## RuSn2 (I4/mcm, tetragonal), (100) face, 15.9 Å film
r²SCAN results
work function φ: 4.4 eV

## TiRhPdCu (Pmmm, orthorhombic), neutral Pd_Ti center, 32-atom cell, from the pure elements
SOGGA11 results
remark: doubtful: it includes the strain energy of another functional's geometry
formation energy: 2.3 eV